DFT results

amorphous InGaZnO_x (In/Ga/Zn molar ratio 1/4/1), O atom (bonded to 2 In, 1 Ga and 1 Zn; 3.67 Å from the defect) at interstitial H (charge +1; as a hydroxyl; nearest metals Ga at 2.3 Å, Ga at 2.4 Å, Ga at 2.7 Å, Ga at 3.0 Å and Ga at 3.0 Å)
functional: LAK on r2SCAN geometries
remark: such values missed their lab check; a learned potential made the glass
¹⁷O C_Q: -2.10 MHz

a-GaZnO (Ga:Zn = 5:1), O atom (bonded to 2 Ga and 1 Zn at 1.82 to 2.00 Å) (the higher in coupling of 2 such), quenched, defect-free, sample ID 8
functional: LAK on r2SCAN geometries
remark: such values missed their lab check; a learned potential made the glass
¹⁷O C_Q: 5.39 MHz

amorphous InGaZnO4 of low density (5.24 g/cm³), O atom (bonded to 3 In and 1 Zn; to 2 In and 2 Zn without the defect; 3.03 Å from the defect) at an O vacancy with one H 4.2 Å away (charge -1; as H on metal; the missing O was bonded to 2 In and 1 Zn; the metals nearest to the vacant site are In at 1.6 Å, In at 1.8 Å, Zn at 2.2 Å, Zn at 2.6 Å and In at 3.4 Å)
functional: HSE06 on r2SCAN geometries
remark: such values missed their lab check; a learned potential made the glass; metals trap two of the electrons, and in HSE06 such forms are almost never as stable as charge +1
¹⁷O C_Q: 2.34 MHz

amorphous InGaZnO_x (In/Ga/Zn molar ratio 1/3/6), O atom (of a hydroxyl; neighbours Zn at 2.01 Å (which has 5 O), Ga at 2.06 Å (6 O); H at 0.967 Å; 0.97 Å from the defect) at interstitial H (charge -1; as a hydroxyl; nearest metals Zn at 2.5 Å, Ga at 2.5 Å, Zn at 2.5 Å, Ga at 2.7 Å and Zn at 3.0 Å)
functional: r2SCAN
remark: such values missed their lab check; a learned potential made the glass; metals trap two of the electrons, and in HSE06 such forms are almost never as stable as charge +1; includes a lasting rearrangement of the glass
¹⁷O C_Q: -6.82 MHz
quadrupolar asymmetry parameter η_Q: 0.81

amorphous InGaZnO_x (In/Ga/Zn molar ratio 1/2/1), O atom (bonded to 1 In and 2 Ga; 2.58 Å from the defect) at an O vacancy with one H 2.3 Å away (charge -1; as H on metal; the missing O was bonded to 1 In, 2 Ga and 1 Zn; the metals nearest to the vacant site are Ga at 1.6 Å, In at 1.7 Å, Ga at 2.5 Å, Zn at 2.6 Å and In at 3.7 Å)
functional: r2SCAN
remark: such values missed their lab check; a learned potential made the glass; metals trap two of the electrons, and in HSE06 such forms are almost never as stable as charge +1
¹⁷O C_Q: 5.59 MHz
quadrupolar asymmetry parameter η_Q: 0.46

a-GaZnO (Ga:Zn = 1:5), O atom (bonded to 4 Zn; 2.95 Å from the defect) at interstitial H (charge +1; as a hydroxyl; nearest metals Zn at 2.3 Å, Zn at 2.5 Å, Zn at 2.5 Å, Zn at 2.6 Å and Zn at 2.7 Å)
functional: HSE06 on r2SCAN geometries
remark: such values missed their lab check; a learned potential made the glass
¹⁷O C_Q: -2.77 MHz

a-GaZnO (Ga:Zn = 1:2), O atom (bonded to 2 Ga and 1 Zn; 4.00 Å from the defect) at an O vacancy (charge 0; the missing O was bonded to 2 Ga and 1 Zn; nearest metals Zn at 1.5 Å, Ga at 1.9 Å, Ga at 2.4 Å, Ga at 2.9 Å and Zn at 3.2 Å)
functional: r2SCAN
remark: such values missed their lab check; a learned potential made the glass; includes a lasting rearrangement of the glass
¹⁷O C_Q: 5.12 MHz
quadrupolar asymmetry parameter η_Q: 0.51

amorphous InGaZnO_x (In/Ga/Zn molar ratio 3/2/1), O atom (bonded to 2 In, 1 Ga and 1 Zn; 3.73 Å from the defect) at an O vacancy holding two H (charge 0; as two H on metals; the missing O was bonded to 2 In and 2 Ga; nearest metals Ga at 1.6 Å, Ga at 1.9 Å, In at 2.9 Å, In at 3.4 Å and In at 3.5 Å)
functional: r2SCAN
remark: such values missed their lab check; a learned potential made the glass; includes a lasting rearrangement of the glass
¹⁷O C_Q: -1.77 MHz
quadrupolar asymmetry parameter η_Q: 0.67

amorphous InGaZnO_x (In/Ga/Zn molar ratio 2/3/1), O atom (bonded to 1 Ga and 2 Zn; 2.90 Å from the defect) at interstitial H (charge -1; as a hydroxyl; nearest metals Ga at 2.3 Å, In at 2.8 Å, In at 2.8 Å, In at 2.9 Å and Ga at 2.9 Å)
functional: HSE06 on r2SCAN geometries
remark: such values missed their lab check; a learned potential made the glass; metals trap two of the electrons, and in HSE06 such forms are almost never as stable as charge +1; includes a lasting rearrangement of the glass
¹⁷O C_Q: 4.69 MHz

amorphous In-Ga-Zn oxide (In:Ga:Zn = 1:3:2), O atom (bonded to 1 In and 2 Ga; 2.81 Å from the defect) at an O vacancy holding two H (charge +2; as one H on metal and a hydroxyl; the missing O was bonded to 2 Ga and 2 Zn; nearest metals Zn at 1.5 Å, Ga at 1.9 Å, Zn at 2.2 Å, Ga at 2.3 Å and Ga at 3.3 Å)
functional: LAK on r2SCAN geometries
remark: such values missed their lab check; a learned potential made the glass
¹⁷O C_Q: 4.48 MHz

amorphous InGaZnO_x (In/Ga/Zn molar ratio 2/1/3), O atom (bonded to 4 Zn; 3.47 Å from the defect) at an O vacancy (charge +2; the missing O was bonded to 2 In and 1 Zn; nearest metals Zn at 2.3 Å, In at 2.3 Å, In at 2.8 Å, In at 3.1 Å and In at 3.2 Å)
functional: HSE06 on r2SCAN geometries
remark: such values missed their lab check; a learned potential made the glass
¹⁷O C_Q: -2.23 MHz

amorphous In-Zn oxide (In:Zn = 1:1), O atom (bonded to 2 In and 2 Zn; 2.92 Å from the defect) at interstitial H (charge +1; as a hydroxyl; nearest metals Zn at 2.5 Å, Zn at 2.6 Å, Zn at 2.6 Å, In at 2.6 Å and In at 2.8 Å)
functional: LAK on r2SCAN geometries
remark: such values missed their lab check; a learned potential made the glass
¹⁷O C_Q: -1.91 MHz

a-GaZnO (Ga:Zn = 2:1), O atom (bonded to 1 Ga and 2 Zn at 1.81 to 1.94 Å), quenched, defect-free, sample ID 6
functional: LAK on r2SCAN geometries
remark: such values missed their lab check; a learned potential made the glass
¹⁷O C_Q: 3.72 MHz

amorphous Ga-Zn oxide (Ga:Zn = 1:1), O atom (bonded to 2 Ga and 1 Zn at 1.86 to 1.96 Å), defect-free, quenched sample 7
functional: r2SCAN with semicore states
remark: such values missed their lab check; a learned potential made the glass
¹⁷O C_Q: 5.33 MHz

amorphous InGaZnO_x (In/Ga/Zn molar ratio 5/1/6), O atom (bonded to 1 In, 1 Ga and 1 Zn at 1.82 to 2.16 Å), quenched, defect-free, sample ID 6
functional: r2SCAN with semicore states
remark: such values missed their lab check; a learned potential made the glass
¹⁷O C_Q: 3.10 MHz

amorphous In2O3, O atom (bonded to 4 In at 2.11 to 2.18 Å), defect-free, quenched sample 5
functional: LAK on r2SCAN geometries
remark: such values missed their lab check; a learned potential made the glass
¹⁷O C_Q: -1.06 MHz

amorphous InGaZnO_x (In/Ga/Zn molar ratio 3/1/1), O atom (bonded to 3 In and 1 Ga; 4.00 Å from the defect) at interstitial H (charge -1; as a hydroxyl; nearest metals Ga at 2.5 Å, In at 2.6 Å, In at 2.7 Å, Zn at 2.8 Å and In at 2.8 Å)
functional: r2SCAN
remark: such values missed their lab check; a learned potential made the glass; it may ionize in a larger cell; metals trap two of the electrons, and in HSE06 such forms are almost never as stable as charge +1
¹⁷O C_Q: 2.56 MHz
quadrupolar asymmetry parameter η_Q: 0.77

a-InZnO (In:Zn = 5:1), O atom (bonded to 3 In at 2.04 to 2.12 Å), quenched, defect-free, sample ID 3
functional: r2SCAN with semicore states
remark: such values missed their lab check; a learned potential made the glass
¹⁷O C_Q: 4.70 MHz

amorphous InGaZnO_x (In/Ga/Zn molar ratio 2/1/1), O atom (bonded to 1 Ga and 3 Zn; 3.23 Å from the defect) at interstitial H (charge +1; as a hydroxyl; nearest metals Ga at 2.4 Å, Ga at 2.6 Å, Ga at 2.8 Å, In at 3.1 Å and Zn at 3.1 Å)
functional: HSE06 on r2SCAN geometries
remark: such values missed their lab check; a learned potential made the glass
¹⁷O C_Q: 2.62 MHz

a-InZnO (In:Zn = 1:2), O atom (bonded to 3 In and 1 Zn; 3.29 Å from the defect) at an O vacancy holding one H (charge +1; as H on metal; the missing O was bonded to 1 In and 3 Zn; nearest metals Zn at 1.7 Å, In at 1.9 Å, Zn at 2.2 Å, Zn at 2.7 Å and In at 3.3 Å)
functional: HSE06 on r2SCAN geometries
remark: such values missed their lab check; a learned potential made the glass
¹⁷O C_Q: -2.71 MHz

amorphous InGaZnO_x (In/Ga/Zn molar ratio 2/1/2), O atom (bonded to 2 In and 1 Zn; 2.79 Å from the defect) at an O vacancy with one H 2.1 Å away (charge -1; as H on metal; the missing O was bonded to 3 In and 1 Zn; the metals nearest to the vacant site are Zn at 1.7 Å, In at 1.7 Å, In at 2.1 Å, In at 2.6 Å and Zn at 3.6 Å)
functional: HSE06 on r2SCAN geometries
remark: such values missed their lab check; a learned potential made the glass; it may ionize in a larger cell; metals trap two of the electrons, and in HSE06 such forms are almost never as stable as charge +1
¹⁷O C_Q: 3.07 MHz

a-InZnO (In:Zn = 1:3), O atom (bonded to 1 In and 3 Zn; 3.32 Å from the defect) at interstitial H (charge +1; as a hydroxyl; nearest metals Zn at 2.4 Å, Zn at 2.5 Å, Zn at 2.7 Å, In at 2.8 Å and Zn at 3.0 Å)
functional: LAK on r2SCAN geometries
remark: such values missed their lab check; a learned potential made the glass
¹⁷O C_Q: 1.94 MHz

amorphous In-Ga oxide (In:Ga = 1:1), O atom (neighbours Ga at 1.82 Å (which has 4 O), Ga at 1.89 Å (4 O), In at 2.18 Å (6 O); 3.84 Å from the defect) at an O vacancy holding one H (charge +1; as H on metal; the missing O was bonded to 1 In and 2 Ga; nearest metals Ga at 1.6 Å, In at 2.2 Å, Ga at 2.8 Å, In at 3.4 Å and Ga at 3.6 Å)
functional: LAK on r2SCAN geometries
remark: such values missed their lab check; a learned potential made the glass; includes a lasting rearrangement of the glass
¹⁷O C_Q: 3.37 MHz
quadrupolar asymmetry parameter η_Q: 0.59

amorphous In-Ga oxide (In:Ga = 1:2), O atom (bonded to 1 In and 2 Ga; 2.90 Å from the defect) at interstitial H (charge -1; as H on metal; nearest metals In at 1.8 Å, In at 1.9 Å, Ga at 2.6 Å, Ga at 3.0 Å and Ga at 3.1 Å)
functional: LAK on r2SCAN geometries
remark: such values missed their lab check; a learned potential made the glass; usually not the lowest form at this charge; includes a lasting rearrangement of the glass
¹⁷O C_Q: 4.94 MHz

a-InGaO (In:Ga = 2:1), O atom (bonded to 2 In and 1 Ga; 2.90 Å from the defect) at an O vacancy holding one H (charge +1; as H on metal; the missing O was bonded to 2 In and 1 Ga; nearest metals Ga at 1.9 Å, In at 2.1 Å, In at 2.7 Å, In at 3.3 Å and In at 3.5 Å)
functional: LAK on r2SCAN geometries
remark: such values missed their lab check; a learned potential made the glass
¹⁷O C_Q: 4.32 MHz

amorphous In-Ga oxide (In:Ga = 1:5), O atom (bonded to 1 In and 2 Ga; 3.16 Å from the defect) at an O vacancy holding one H (charge -1; as H on metal; the missing O was bonded to 3 Ga; nearest metals Ga at 1.9 Å, Ga at 2.1 Å, Ga at 2.2 Å, Ga at 3.2 Å and Ga at 3.3 Å)
functional: LAK on r2SCAN geometries
remark: such values missed their lab check; a learned potential made the glass; metals trap two of the electrons, and in HSE06 such forms are almost never as stable as charge +1
¹⁷O C_Q: 4.41 MHz

amorphous InGaZnO_x (In/Ga/Zn molar ratio 10/1/1), O atom (bonded to 3 In and 1 Ga; 2.88 Å from the defect) at an O vacancy with one H 3.6 Å away (charge -1; as H on metal; the missing O was bonded to 3 In and 1 Zn; the metals nearest to the vacant site are In at 1.7 Å, In at 2.0 Å, In at 2.3 Å, In at 3.5 Å and In at 3.9 Å)
functional: LAK on r2SCAN geometries
remark: such values missed their lab check; a learned potential made the glass; it may ionize in a larger cell; metals trap two of the electrons, and in HSE06 such forms are almost never as stable as charge +1
¹⁷O C_Q: -3.03 MHz